Crystal  Space group  System  Method  Remark  Effective mass of electrons [m_0]
AlNO<sub>4</sub>  P3<sub>1</sub>21  +3% shear strain between [0001] and [1-100]  PBEsol  -  0.55
nickel monoxide  R-3m  +2.4% uniaxial strain along [0001], other dimensions held  revPBE  doubtful: the k-points may have missed a band edge, or a crossing of bands  0.99
SnAl<sub>2</sub>MgO<sub>6</sub>  R32  at 4 GPa  optB86b-vdW  -  0.34
Pb2ZrTiO6  Amm2  -  PBE+U  -  0.31